Simulation summary

* monoclinic HfO2 (P21/c), Lu on Hf's site next to interstitial Li, charge +1, spin 1/2, about C1 symmetry, nucleus: O with 1 Li at 1.80 Å, 2 Hf at 2.05 to 2.16 Å and 1 Lu at 2.21 Å, 2.82 Å from the atom with the most spin: r²SCAN on HSE06 geometries (remark: the sign means little, as η is near 1) ¹⁷O quadrupolar coupling constant CQ 0.89 MHz
* α-Al2O3 (R-3c), zinc substituting for aluminum paired with hydrogen at an interstitial site, charge +2, spin 1, about C1 symmetry, nucleus: O with 3 Al at 1.91 to 2.00 Å, with the most spin: r²SCAN on HSE06 geometries ¹⁷O quadrupolar coupling constant CQ -10.9 MHz, Voronoi spin population of the atom 0.719 electrons
* MgO (Fm-3m), Ga on Mg's site next to interstitial H, charge -1, spin 1/2, about C3v symmetry, nucleus: O with 5 Mg at 2.01 to 2.11 Å and 1 Ga at 2.28 Å, 2.28 Å from the atom with the most spin, mean of 3 alike: r²SCAN on HSE06 geometries (remark: this charge is never the stable one) ¹⁷O quadrupolar coupling constant CQ -0.57 MHz, Voronoi spin population of the atom 0.095 electrons
* monoclinic ZrO2 (P21/c), La on Zr's site next to La on Zr's site, charge -1, spin 1/2, about C1 symmetry, nucleus: O with 2 Zr at 2.09 to 2.15 Å and 2 La at 2.39 to 2.40 Å, 2.52 Å from the atom with the most spin: HSE06 (remark: this charge is never the stable one; the sign means little, as η is near 1) ¹⁷O quadrupolar coupling constant CQ -1.19 MHz, η 0.97